Formula  Space group  System  Method  Remark  Result
Ba-Mg-Zn compound BaMgZn2  Amm2  -  optPBE-vdW  -  density of states within about 0.2 eV of the Fermi energy 0.658 states/eV per atom; avg. Fermi velocity vF 4.713 10⁵ m/s
titanium rhodium boride (Ti2Rh6B)  Fm-3m  -  DFT (PBEsol)  -  formation energy from the elements -0.7 eV/atom
K2Li2MgZnTe4  Cm  -  LAK  doubtful: it includes the strain energy of another functional's geometry  formation energy from the elements -1.0 eV/atom
SnPtS4  P-3m1  -  SevenNet-0+D3(BJ) (machine-learned potential)  -  formation energy from the elements -0.5 eV/atom
Ir4Tl4AlB  C2/m  -  r2SCAN+D3(BJ)  -  formation energy from the elements 0.0 eV/atom
Li6Au2IBr3  C2  -  hybrid DFT (HSE06)  -  calculated Eg 2.6 eV
HfZrSSe3  P1  -  r2SCAN+D3(BJ)  -  volume per atom 25 Å3/atom
Mg2NaInSe4  Cm  -  DFT (r2SCAN)  doubtful  directionally averaged hole effective mass (harmonic mean) 1.224 m_e
Sr6SnS8  Fm-3m  -  DFT (PBEsol)  doubtful  low-frequency dielectric constant 11
In2GaAsBi2  Cm  -  hybrid DFT (HSE06)  -  density of states within about 0.2 eV of the Fermi energy 0.329 states/eV per atom
Mg-In-Bi compound MgInBi  F-43m  -  DFT-LDA  -  bulk modulus B 43 GPa
Ba-Au-Sn compound BaAu2Sn2  I4/mmm  +1.5% shear deformation between [110] and [001]  MACE-MPA-0 (machine-learned potential)  without LO-TO splitting  ω_max(Γ) 116 cm-1
Ca-Pd-Cu compound CaPdCu2  R3m  -  SOGGA  -  volume per atom 18 Å3/atom
Cd2Pb3S2Te3  R3m  -  DFT-LDA  -  formation energy from the elements -0.3 eV/atom
CaRuAl2  P4/mmm  on the lattice of CaRuGa2  PBEsol+DMFT  -  maximum PM-phase persistent d-shell moment 0.000 μB; maximum instantaneous local moment of a d shell 1.376 μB; QP mass enhancement 1.039
AgGaSe2O8  C2/m  -  DFT (PBEsol)  -  electron effective mass 0.41 m_e
GaAl3N3As  P3m1  (0001) plane strained biaxially by -0.8%  DFT (r2SCAN)  doubtful: the k-mesh, or the interpolation on it, may be too coarse  unit cell dimension c 11.14 Å; lattice strain Δd/d0 of the (0001) planes 0.486 %
Si4CGe3  Amm2  under an applied pressure of 9 GPa  v2-sregTM  -  density of states within about 0.2 eV of the Fermi energy 0.069 states/eV per atom
barium tin telluride (BaSnTe2)  R-3m  -  PET-OMat-S (machine-learned potential)  -  stiffness matrix element C44 28.88 GPa; polycrystalline Poisson's ratio ν (Hill average) 0.270; longitudinal sound speed in the polycrystalline material 3.217 km/s; speed of sound (shear waves, polycrystal) 1.805 km/s; elastic Debye temperature θD 176.5 K
Sc-Rh-Pt compound ScRhPt2  P4/mmm  -  optB88-vdW  -  lowest optical phonon frequency at Γ (imaginary shown as negative) 112.6 cm-1
InGa2BSb4  R3m  -  r2SCAN+rVV10  -  density of states within about 0.2 eV of the Fermi energy 0.060 states/eV per atom
Mg2Zn3Se3TeS  Cm  -  DFT (r2SCAN)  -  ε∞ (isotropic average) 5.578; orientationally averaged refractive index in the long-wavelength limit 2.362
GaAl3P3Sb  Pmm2  -  DFT (r2SCAN)  without LO-TO splitting  ω_max(Γ) 443 cm-1
ordered W0.8Mo0.2  Fmmm  +2.4% uniaxial deformation along [010]  EAM (force field)  -  lowest optical phonon frequency at Γ (imaginary shown as negative) 76.83 cm-1